DFT results

transition-state theory on ωB97M-V//r2SCAN+rVV10 run on OH-terminated amorphous Al2O3 (7.2 OH nm⁻²), isopropoxodimethylaluminium adsorbed, A = 1.11 nm² per cell (remark: not checked against measurements; includes a surface proton's move; one patch of a glass that a learned potential made; the slab has a lower form) finished: kB T² d ln k_des/dT for molecular desorption at 250 °C = 2.58 eV, log10 of the molecular desorption rate constant in s⁻¹ at 150 °C = -9.6, log10 of the molecular desorption rate constant in s⁻¹ at 250 °C = -3.7, log10 of the molecular desorption rate constant in s⁻¹ at 350 °C = 0.3, log10 of the molecular desorption rate constant in s⁻¹ at 450 °C = 3.2
transition-state theory on optB88-vdW//r2SCAN+rVV10 run on bare NiAl(110), tetrakis(dimethylamido)hafnium adsorbed on a full inhibitor layer of aniline (bound by aniline → C6H6N* + ½ H2; 4.3 per nm²), 0.92 nm² cell (remark: not checked against measurements; with estimated vibrations) finished: kB T² d ln k_des/dT for molecular desorption at 250 °C = 0.90 eV, log10 of the molecular desorption rate constant in s⁻¹ at 150 °C = 8.4, log10 of the molecular desorption rate constant in s⁻¹ at 250 °C = 10.4, log10 of the molecular desorption rate constant in s⁻¹ at 350 °C = 11.8
transition-state theory on rev-vdW-DF2//r2SCAN+rVV10 run on O-covered TiN(111) (1 ML O in the sites the next N layer would occupy), 1/3 of the O carrying H, trimethoxy(propyl)silane adsorbed, A = 0.93 nm² per cell (remark: not checked against measurements; includes a surface proton's move) finished: kB T² d ln k_des/dT for molecular desorption at 250 °C = 1.07 eV, log10 of the molecular desorption rate constant in s⁻¹ at 150 °C = 6.6, log10 of the molecular desorption rate constant in s⁻¹ at 250 °C = 9.0, log10 of the molecular desorption rate constant in s⁻¹ at 350 °C = 10.7, log10 of the molecular desorption rate constant in s⁻¹ at 450 °C = 11.9
transition-state theory on optB88-vdW//r2SCAN+rVV10 run on OH-terminated amorphous TiO2 (4.1 OH nm⁻²), HfCl4 adsorbed on a full inhibitor layer of butylphosphonic acid (bound by BuPO3H2 + OH* → PC4H10O3* + H2O; 3.4 per nm²), less one molecule per cell,, A = 1.46 nm² per cell (remark: not checked against measurements; a better pose may have been missed; one patch of a glass that a learned potential made; the reference layer relaxed to a lower form; with estimated vibrations) finished: kB T² d ln k_des/dT for molecular desorption at 250 °C = 1.37 eV, log10 of the molecular desorption rate constant in s⁻¹ at 150 °C = 0.8, log10 of the molecular desorption rate constant in s⁻¹ at 250 °C = 4.0, log10 of the molecular desorption rate constant in s⁻¹ at 350 °C = 6.1
transition-state theory on rev-vdW-DF2//r2SCAN+rVV10 run on amorphous Si3N4 with 4.3 NH2 and 4.3 NH per 100 Å² of surface, (ethylcyclopentadienyl)(pyrrolyl)ruthenium adsorbed on a full inhibitor layer of acetylacetone (enol) (bound by Hacac + NH2* → C5H7O2* + NH3; 3.4 per nm²), A = 1.16 nm² per cell (remark: not checked against measurements; one patch of a glass that a learned potential made; the slab has a lower form; with estimated vibrations) finished: kB T² d ln k_des/dT for molecular desorption at 250 °C = 0.53 eV, log10 of the molecular desorption rate constant in s⁻¹ at 150 °C = 11.6, log10 of the molecular desorption rate constant in s⁻¹ at 250 °C = 12.9
transition-state theory on rev-vdW-DF2//r2SCAN+rVV10 run on OH-terminated amorphous SiO2 (4.1 OH nm⁻²), TaCl5 adsorbed, A = 1.45 nm² per cell (remark: not checked against measurements; one patch of a glass that a learned potential made; the slab has a lower form) finished: kB T² d ln k_des/dT for molecular desorption at 250 °C = 0.91 eV, log10 of the molecular desorption rate constant in s⁻¹ at 150 °C = 6.7, log10 of the molecular desorption rate constant in s⁻¹ at 250 °C = 8.9, log10 of the molecular desorption rate constant in s⁻¹ at 350 °C = 10.3, log10 of the molecular desorption rate constant in s⁻¹ at 450 °C = 11.2
transition-state theory on r2SCAN+rVV10 run on pristine Ru(0001), tetrakis(dimethylamido)hafnium adsorbed on a full inhibitor layer of hexafluoroacetylacetone (enol) (bound by Hhfac → C5HO2F6* + ½ H2; 2.5 per nm²), A = 1.57 nm² per cell (remark: not checked against measurements; with estimated vibrations) finished: kB T² d ln k_des/dT for molecular desorption at 250 °C = 0.76 eV, log10 of the pre-exponential factor for molecular desorption in s⁻¹ at 250 °C = 19.1, log10 of the molecular desorption rate constant in s⁻¹ at 150 °C = 10.0, log10 of the molecular desorption rate constant in s⁻¹ at 250 °C = 11.8, log10 of the molecular desorption rate constant in s⁻¹ at 350 °C = 12.9
transition-state theory on optB88-vdW//r2SCAN+rVV10 run on pristine Mo(110), MoO2Cl2 adsorbed on a full inhibitor layer of trimethylamine (bound by NMe3 → C3H8N* + ½ H2; 3.3 per nm²), A = 1.54 nm² per cell (remark: not checked against measurements; with estimated vibrations) finished: kB T² d ln k_des/dT for molecular desorption at 400 °C = 4.24 eV, log10 of the molecular desorption rate constant in s⁻¹ at 250 °C = -22.7, log10 of the molecular desorption rate constant in s⁻¹ at 400 °C = -13.5, log10 of the molecular desorption rate constant in s⁻¹ at 550 °C = -7.8